* orthorhombic Al₈Ir₂Ti (space group Immm): BEEF-vdW formation enthalpy -0.59 eV atom⁻¹
* monoclinic Ca₂O₆OsSc (space group P2₁/c): HSE06 (remark: not the ground state) formation enthalpy -2.61 eV atom⁻¹